[r²SCAN] Ir3Be2 (I4/mmm): net magnetic moment μ = 0.00 μ_B/atom
[r²SCAN+rVV10] scheelite-type HfSiO4: net magnetic moment μ = 0.00 μ_B/atom
[RPBE] LaNi2P2 (I4/mmm), (001) facet: dissociative adsorption barrier of gas-phase N2 (RPBE) = 1.82 eV, activation barrier Ea for N2(ads) dissociation calculated with the RPBE functional = 2.32 eV, ETS for N2 dissociation in RPBE = 1.82 eV, non-dissociative N2 adsorption energy with the RPBE functional = -0.50 eV, RPBE dissociative adsorption energy of N2 (adjacent fragments) = -0.88 eV
[r²SCAN+D4] AgXeI (P4/nmm): net magnetic moment μ = 0.00 μ_B/atom
[r²SCAN+rVV10] Cs3Cu2I5 (Pnma): net magnetic moment μ = 0.00 μ_B/atom
[r²SCAN] Li3TaO4 (P2/c): electron self-trapping energy = 0.92 eV, depth of the electron polaron state below the conduction band minimum = 2.42 eV, depth of the self-trapped electron level on Ta = 2.42 eV
[r²SCAN] FePt7O16 (P-1): density = 10.83 g cm⁻³, cohesive energy = 4.44 eV per atom
[DD-r²SCANH] PKU-5 (Al4B6O15): calculated band-gap energy = 10.14 eV
[r²SCAN] NaCaAcCl6 (P3): density = 3.76 g cm⁻³, energy relative to the most stable decomposition products = 20 meV per atom, cohesive energy = 4.24 eV per atom
[VASP (PBE)] Si impurity in strained Ge(001) under Sb (ε = −1.5%, Δμ_Sb = −0.04 eV): surface free energy γs = 0.246 J/m², threshold chemical potential for clearing = -0.622 eV, average surface stress σs = 0.161 N/m, margin to a phase boundary = 0.58 eV, segregation energy (E_segr) = 0.0484 eV
[r²SCAN] Na3ZnAlO4 (I222): density = 2.90 g cm⁻³, cohesive energy = 4.21 eV per atom
[r²SCAN] BaLaAl6 (Pmma): maximum atomic magnetic moment μ_max = 0.04 μ_B, saturation magnetisation μ_0M_s = 0.02 T, absolute DOS spin polarization at EF = 3 %